Computed values

We ran PBEsol on CuAg3(100) surface (P4/nmm, No. 129) (8.5 Å film) (remark: doubtful) and found that its density of states within about 0.2 eV of the Fermi level is 0.376 states/eV per atom.
We ran HSE06 on Sn2InNi2(100) surface (Pmmn, No. 59) (8.8 Å film) and found that its density of states within about 0.2 eV of the Fermi level is 0.317 states/eV per atom.
We ran vdW-DF2 on Zn4Ni5Ir(101) surface (P4/mmm, No. 123) (10.4 Å film) and found that its density of states within about 0.2 eV of the Fermi level is 0.757 states/eV per atom.
When the (110) surface of MgPdAu6 (Fmmm) (9.3 Å film) is calculated with r2SCAN, the density of states within about 0.2 eV of the Fermi level is 0.348 states/eV per atom.
We ran PBEsol on Pd7Fe5(100) surface (C2/m, No. 12) (13.2 Å film) and found that its density of states within about 0.2 eV of the Fermi level is 0.851 states/eV per atom, its spin polarisation near the Fermi level is -56.83 % and its largest spin moment on one atom is 3.185 μB.
When the (100) surface of AuAg8 (I4/mmm) (4.3 Å film) is calculated with r2SCAN (remark: doubtful), the density of states within about 0.2 eV of the Fermi level is 0.271 states/eV per atom.
When InRuSc2(110) surface (P4/mmm, No. 123) (9.2 Å film) is calculated with v2-sregTM, the density of states within about 0.2 eV of the Fermi level is 0.774 states/eV per atom.
We ran r2SCAN on La4CoBi2 (I4/mmm) and found that its density of states within about 0.2 eV of the Fermi level is 0.702 states/eV per atom.
We ran HSE06 on Cu5Rh(100) surface (Cmmm, No. 65) (3.7 Å film) (remark: doubtful) and found that its density of states within about 0.2 eV of the Fermi level is 0.324 states/eV per atom.
We ran PBEsol on Cu5HfSc4(101) surface (P4/mmm, No. 123) (9.4 Å film) and found that its density of states within about 0.2 eV of the Fermi level is 1.072 states/eV per atom.
We ran PBEsol on the (110) surface of MnAl (Pm-3m) (6.2 Å film) and found that its density of states within about 0.2 eV of the Fermi level is 0.783 states/eV per atom, its spin polarisation near the Fermi level is -47.60 % and its largest spin moment on one atom is 2.758 μB.
We ran vdW-DF on Cu4Pt3 (R3m, No. 160) and found that its density of states within about 0.2 eV of the Fermi level is 0.478 states/eV per atom.